Q: What does r²SCAN+U give for the V_{Sr}⁰ defect in Ni5O15Sr6 [No. 155] (site 9e at 0.66 0 0.5, Sr-rich)?
A: The formation energy is 7.17 eV.

Task: estimate the r²SCAN+U result for the V_{Mn}⁰ defect in MnO4Se [No. 62] (Mn-rich).
Answer: formation energy 5.93 eV

Q: What does DFT-r2SCAN give for a neutral Hf vacancy in Hf2GaC [P63/mmc] (Hf-rich)?
A: The formation energy is 5.49 eV.

Q: What does DFT-r2SCAN give for the V_{O}⁰ defect in Ba4O9Ta2 [No. 176] (site 6h at 0.47 0.05 0.25, O-rich)?
A: The formation energy is 6.04 eV.

Q: What does DFT-r2SCAN give for a neutral O vacancy in Ba3Sn2O7 [I4/mmm] (site 2b at 0 0 0.5, O-rich)?
A: The formation energy is 4.49 eV.

Q: What does DFT-r2SCAN give for the V_{Au}⁰ defect in AuScSi [No. 187] (Au-rich)?
A: The formation energy is 2.01 eV.

Task: estimate the DFT-r2SCAN result for a neutral Sr vacancy in SrCu2Sb2 [P4/nmm] (Sr-rich).
Answer: formation energy 3.49 eV

Task: estimate the DFT-r2SCAN result for a neutral O vacancy in HfZrO4 [P-1] (site 2i at 0.05 0.76 0.98, O-rich).
Answer: formation energy 6.63 eV